Computed values

Task: estimate the optB88-vdW//rev-vdW-DF2 result for the reaction Ru(C2H5)Cp(CO)2* + O* → Ru(C2H4)Cp(CO)2* + OH* on Ru(0001) (remark: this method puts whole depositions too far uphill).
Answer: reaction energy with each species adsorbed separately -0.71 eV

Task: estimate the r²SCAN+rVV10//rev-vdW-DF2 result for the elementary step CH3CH* + O* → CH2CH* + OH* on Mo(110) (remark: not checked against measurements).
Answer: reaction energy with each species adsorbed separately 0.42 eV